According to rev-vdW-DF2, one Mg atom filling a single Si vacancy in the top atomic layer of the Si-terminated (111) facet of NiSi₂ has a height of Mg above the clean surface's top atoms of 0.42 Å, a displacement of Mg from the lattice site of 0.42 Å, a distance from Mg to the nearest Ni of 2.56 Å, a distance from Mg to the nearest Si of 2.86 Å, a Bader charge of Mg of 1.32 e and a largest displacement of a host atom of 0.07 Å.